DFT results

Pca2₁ HfO2, (011) thin film, -1% biaxial misfit strain, collective polarization reversal with the roles of the polar and spacer layers interchanged | r²SCAN+rVV10 (remark: not checked against measurements) | switching barrier: 83.1 meV per formula unit | spontaneous polarization (half the charge switched along c): 56.1 μC/cm² | spontaneous polarization (normal to the film): 40.0 μC/cm²
polar orthorhombic (Pca21) HfO2 with V on 12.5% of the cation sites and compensating vacancies on 3.12% of the cation sites, stress-free, one quasi-random Hf27V4O64 cell, uniform polarization reversal with oxygen crossing the cation planes, through Pbcm | DFT-PBEsol (remark: not checked against measurements) | switching barrier: 148.9 meV per formula unit | energy of the reversed state relative to the start, with the dopants left in place: 5.5 meV per formula unit | spontaneous polarization (half the charge switched along c): 80.4 μC/cm²
Pca2₁ ZrO2 with 3.12% Ca on cation sites, compensated by vacancies on 1.56% of O sites, uniform switching through the tetragonal structure, (001) film, ε_biax = -3%, one quasirandom Zr31CaO63 cell | HSE06 on r²SCAN+rVV10 geometries (remark: not checked against measurements) | switching barrier: 33.8 meV per formula unit
polar orthorhombic HfO2 (space group Pca2_1) with 3.12% of the cations replaced by Gd and 3.12% by Ta, σ = 0, one Hf30GdTaO64 SQS supercell, coherent polarization reversal with polar/spacer layer exchange | HSE06 on r²SCAN+rVV10 geometries (remark: not checked against measurements; may be too low, as this method's own top may lie elsewhere; another path to the same state is lower) | switching barrier: 40.5 meV per formula unit
Pca2₁ ZrO2 with 6.25% Ga on cation sites, compensated by vacancies on 1.56% of O sites, zero stress, single Zr30Ga2O63 SQS, lowest-energy unconstrained switching path found, 32 f.u. reversed | DFT-r2SCAN (remark: not checked against measurements) | switching barrier: 22.1 meV per formula unit
polar orthorhombic (Pca21) Hf0.5Zr0.5O2 with Sc on 6.25% of the cation sites and Ta on 6.25% of the cation sites, stress-free, one quasi-random Hf14Zr14Sc2Ta2O64 cell, uniform polarization reversal with the polar and spacer layers swapping roles | DFT-r2SCAN (remark: not checked against measurements; another path to the same state is lower) | switching barrier: 60.6 meV per formula unit
polar orthorhombic (Pca21) HfO2 with La on 6.25% of the cation sites and F on 3.12% of the anion sites, stress-free, one quasi-random Hf30La2O62F2 cell, uniform polarization reversal with the polar and spacer layers swapping roles | r²SCAN+rVV10 (remark: not checked against measurements) | switching barrier: 80.8 meV per formula unit | energy of the reversed state relative to the start, with the dopants left in place: 32.5 meV per formula unit | spontaneous polarization (half the charge switched along c): 49.2 μC/cm²
Pca2₁ ZrO2 with 6.25% Sc on cation sites, compensated by vacancies on 1.56% of O sites, (001) film, -1% biaxial strain, one Zr30Sc2O63 SQS, lowest-barrier unconstrained switching path found, 32 f.u. | DFT-r2SCAN (remark: not checked against measurements; the path passes a structure below both polar states) | switching barrier: 28.3 meV per formula unit
polar orthorhombic (Pca21) ZrO2 with uncompensated vacancies on 6.25% of the O sites, stress-free, Zr32O60 cell, uniform polarization reversal with oxygen crossing the cation planes, through Pbcm | HSE06 on r²SCAN+rVV10 geometries (remark: not checked against measurements) | switching barrier: 124.5 meV per formula unit
GaN (wurtzite), Gd content 16.7% of cation sites, (0001) film, -3% biaxial strain, one Ga40Gd8N48 SQS, lowest-barrier unconstrained switching path found, 48 f.u. | DFT (LDA) (remark: not checked against measurements) | switching barrier: 100.1 meV per formula unit
Pca2₁ Hf0.5Zr0.5O2 with 6.25% La on cation sites, compensated by vacancies on 1.56% of O sites, (111) layer under equibiaxial strain of 0%, one Hf15Zr15La2O63 special quasi-random cell, domain-wall-free switching through Pbcm with oxygen displaced across the cation layers | HSE06 on r²SCAN+rVV10 geometries (remark: not checked against measurements) | switching barrier: 163.8 meV per formula unit
Al0.75Sc0.25N (wurtzite), La content 8.33% of cation sites, (0001) film, +2% biaxial strain, one Al32Sc12La4N48 SQS, lowest-barrier unconstrained switching path found, 48 f.u. | DFT-PBEsol (remark: not checked against measurements) | switching barrier: 46.7 meV per formula unit
polar o-HfO2 with 6.25% of the cations replaced by Ti, (111) layer under equibiaxial strain of +1%, one Hf30Ti2O64 special quasi-random cell, domain-wall-free switching through Pbcm with oxygen displaced across the cation layers | r²SCAN+rVV10 (remark: not checked against measurements) | switching barrier: 164.6 meV per formula unit | energy of the reversed state relative to the start, with the dopants left in place: 1.9 meV per formula unit | spontaneous polarization (half the charge switched along c): 71.0 μC/cm² | spontaneous polarization (normal to the film): 41.0 μC/cm²
wurtzite AlN with Sc on 50% of the cation sites, (0001) film at +1% biaxial strain, one quasi-random Al24Sc24N48 cell, lowest unconstrained path found for polarization reversal in 48 formula units | DFT-r2SCAN (remark: not checked against measurements) | switching barrier: 30.9 meV per formula unit
polar orthorhombic (Pca21) HfO2 with Ta on 3.12% of the cation sites and N on 1.56% of the anion sites, stress-free, one quasi-random Hf31TaO63N cell, uniform polarization reversal through the tetragonal structure | DFT (LDA) (remark: not checked against measurements) | switching barrier: 80.3 meV per formula unit | energy of the reversed state relative to the start, with the dopants left in place: -0.6 meV per formula unit | spontaneous polarization (half the charge switched along c): 56.8 μC/cm²
Ga0.75Sc0.25N (wurtzite), Gd content 8.33% of cation sites, zero stress, single Ga32Sc12Gd4N48 SQS, homogeneous polarization switching via the nonpolar h-BN-like phase | DFT (LDA) (remark: not checked against measurements) | switching barrier: 211.0 meV per formula unit | energy of the reversed state relative to the start, with the dopants left in place: 9.1 meV per formula unit
polar o-HfO2 with 12.5% of the cations replaced by Ti, σ = 0, one Hf28Ti4O64 SQS supercell, coherent polarization reversal with polar/spacer layer exchange | r²SCAN+rVV10 (remark: not checked against measurements) | switching barrier: 51.8 meV per formula unit | energy of the reversed state relative to the start, with the dopants left in place: -0.3 meV per formula unit | spontaneous polarization (half the charge switched along c): 54.0 μC/cm²
ZnO (wurtzite), Mg content 16.7% of cation sites, (0001) film, -3% biaxial strain, one Zn40Mg8O48 SQS, lowest-barrier unconstrained switching path found, 48 f.u. | DFT-PBEsol (remark: not checked against measurements) | switching barrier: 65.4 meV per formula unit
Pca2₁ ZrO2 with 3.12% Sr on cation sites, compensated by vacancies on 1.56% of O sites, (001) layer under equibiaxial strain of -3%, one Zr31SrO63 special quasi-random cell, domain-wall-free switching through Pbcm with oxygen displaced across the cation layers | DFT (LDA) (remark: not checked against measurements) | switching barrier: 101.5 meV per formula unit | energy of the reversed state relative to the start, with the dopants left in place: -0.2 meV per formula unit | spontaneous polarization (half the charge switched along c): 63.8 μC/cm²
Pca2₁ ZrO2 with 6.25% Y on cation sites, compensated by vacancies on 1.56% of O sites, (001)-oriented film at -1% epitaxial strain, biaxial, one Zr30Y2O63 special quasirandom structure, uniform switching in which polar layers become spacers and vice versa | DFT-PBEsol (remark: not checked against measurements) | switching barrier: 34.1 meV per formula unit | energy of the reversed state relative to the start, with the dopants left in place: 19.5 meV per formula unit | spontaneous polarization (half the charge switched along c): 50.9 μC/cm²
ZnO (wurtzite), Mg content 50% of cation sites, (0001) film with εxx = εyy = -2% in the film plane, one Zn24Mg24O48 SQS supercell, all dipoles reversed together via the layered hexagonal structure | DFT-PBEsol (remark: not checked against measurements) | switching barrier: 291.3 meV per formula unit | energy of the reversed state relative to the start, with the dopants left in place: -0.1 meV per formula unit
Al0.75Sc0.25N (wurtzite), La content 16.7% of cation sites, (0001) film, -1% biaxial strain, one Al28Sc12La8N48 SQS, lowest-barrier unconstrained switching path found, 48 f.u. | DFT-PBEsol (remark: not checked against measurements; the path passes a structure below both polar states; the saddle is unconfirmed) | switching barrier: 24.9 meV per formula unit